Simulation summary

| crystal | symmetry | system | method | remark | result |
|---|---|---|---|---|---|
| monoclinic HfO2 | P21/c | Ca on Hf's site next to interstitial F, net spin 0 μB at charge -1 and 1 μB at charge -2 | HSE | the same atoms are lower as another defect; it has rearranged away from the named sites; one charge is never the lowest (negative U) | mass-weighted lattice relaxation ΔQ between the -1 and -2 charge states 4.18 amu^½ Å; peak atomic displacement for the -1/-2 charge-state pair 0.52 Å |
| AlN | - | Ge–vacancy complex (Ge_Al–V_N), μ_tot(q = 0) = 0 μB, μ_tot(q = -1) = 1 μB, q = 0 in a metastable atomic configuration | DD-r2SCAN | one charge is never the lowest (negative U) | mass-weighted lattice relaxation ΔQ between the 0 and -1 charge states 1.56 amu^½ Å; peak atomic displacement for the 0/-1 charge-state pair 0.17 Å |
| bixbyite In2O3 | Ia-3 | Ti on In's site next to a vacancy of In, on the In site with 6 O neighbours at a mean 2.18 Å and the In site with 6 O neighbours at a mean 2.19 Å, net spin 1 μB at charge -1 and 0 μB at charge -2, in a metastable form at charge -1 | r²SCAN | one charge is never the lowest (negative U) | mass-weighted lattice relaxation ΔQ between the -1 and -2 charge states 2.30 amu^½ Å; peak atomic displacement for the -1/-2 charge-state pair 0.15 Å |
| sinoite (Si2N2O) | - | Ni-for-Si substitution, spin magnetic moments of 3 and 2 μB in charge states -1 and -2, respectively | DD-r2SCAN | - | mass-weighted lattice relaxation ΔQ between the -1 and -2 charge states 1.75 amu^½ Å; peak atomic displacement for the -1/-2 charge-state pair 0.27 Å |
| beta-Ga2O3 | C2/m | As-for-Ga substitution, Ga site in a shell of 6 O, mean radius 2.00 Å, charge states +1 and 0 with net moments of 1 μB and 0 μB respectively, the +1 state being metastable | HISS | one charge is never the lowest (negative U) | mass-weighted lattice relaxation ΔQ between the +1 and 0 charge states 3.13 amu^½ Å; peak atomic displacement for the +1/0 charge-state pair 0.29 Å |
| GaN | - | P–vacancy complex (P_N–V_N), spin magnetic moments of 0 and 1 μB in charge states +3 and +2, respectively | HSE | one charge is never the lowest (negative U) | mass-weighted lattice relaxation ΔQ between the +3 and +2 charge states 4.08 amu^½ Å; peak atomic displacement for the +3/+2 charge-state pair 0.28 Å |
| interstitial O near the interface of SiO2 on 4H-SiC(1-100) | - | 4.7 Å into the amorphous SiO2 from interface 2, bonded to 1 O + 1 Si at charge 0, bonded to 2 Si at charge -2 | HSE | one site in one model; this method missed its lab check; includes rebonding | 1D configuration coordinate offset ΔQ, charge states -1/-2 6.6 amu^½ Å |
| In on Hf's site near the interface of amorphous HfO2 on amorphous In2O3 | - | 0.4 Å into the amorphous HfO2 from interface 1, at a site bonded to 6 O | HSE | one site in one model; a metastable level; involves a charge at which the stack's own anions bond to each other; this method missed its lab check; includes rebonding | 1D configuration coordinate offset ΔQ, charge states +1/0 13.5 amu^½ Å |
| an O vacancy near the interface of HfO2 on Ge(001) | - | 0.4 Å into the amorphous HfO2 from interface 1, the upper (001) face of Ge against HfO2, at a site bonded to 2 Ge + 1 Hf | HSE | one site in one model; one charge is only metastable; a nearby site is lower; a lower state of another sort isn't counted; includes a wider rearrangement of the stack; a lower structure may be missing; a broken-symmetry spin state; this method missed its lab check; includes rebonding | 1D configuration coordinate offset ΔQ, charge states +2/0 36.8 amu^½ Å |
| beta-Si3N4 | - | C–C complex (C_Si–C_Si), μ_tot(q = 0) = 0 μB, μ_tot(q = -1) = 1 μB, q = 0 in a metastable atomic configuration | HISS | one charge is never the lowest (negative U); the pair isn't bound at some charges | mass-weighted lattice relaxation ΔQ between the 0 and -1 charge states 0.94 amu^½ Å; peak atomic displacement for the 0/-1 charge-state pair 0.12 Å |
| MgO | - | Ga-for-Mg substitution, spin magnetic moments of 1 and 0 μB in charge states 0 and -1, respectively | HSE | one charge is never the lowest (negative U) | mass-weighted lattice relaxation ΔQ between the 0 and -1 charge states 1.47 amu^½ Å; peak atomic displacement for the 0/-1 charge-state pair 0.13 Å |
| arsenic vacancy near the Al2O3/In0.5Ga0.5As(110) interface | - | interface 1, upper (110) surface of In0.5Ga0.5As adjoining Al2O3: site 5.0 Å within In0.5Ga0.5As, bonded to 2 Ga + 2 In | HSE | one site in one model; includes a wider rearrangement of the stack; this method missed its lab check; includes rebonding | 1D configuration coordinate offset ΔQ, charge states +1/-1 51.6 amu^½ Å |
| C | Fd-3m | Pt on C's site, net spin 0 μB at charge +2 and 1 μB at charge +1 | HSE | - | mass-weighted lattice relaxation ΔQ between the +2 and +1 charge states 1.62 amu^½ Å; peak atomic displacement for the +2/+1 charge-state pair 0.11 Å |
| monoclinic ZrO2 | - | Pt-for-Zr substitution, μ_tot(q = -1) = 1 μB, μ_tot(q = -2) = 0 μB, q = -1 in a metastable atomic configuration | HSE | one charge is never the lowest (negative U) | mass-weighted lattice relaxation ΔQ between the -1 and -2 charge states 2.94 amu^½ Å; peak atomic displacement for the -1/-2 charge-state pair 0.17 Å |
| GaP | - | Ag-for-Ga substitution, spin magnetic moments of 2 and 1 μB in charge states 0 and -1, respectively | HSE | the spin is unsure | mass-weighted lattice relaxation ΔQ between the 0 and -1 charge states 1.82 amu^½ Å; peak atomic displacement for the 0/-1 charge-state pair 0.07 Å |
| ordered Hf0.5Zr0.5O2 | Pc | Rh-for-Hf substitution, μ_tot(q = -2) = 1 μB, μ_tot(q = -3) = 0 μB, q = -2 in a metastable atomic configuration | HISS | - | mass-weighted lattice relaxation ΔQ between the -2 and -3 charge states 3.00 amu^½ Å; peak atomic displacement for the -2/-3 charge-state pair 0.41 Å |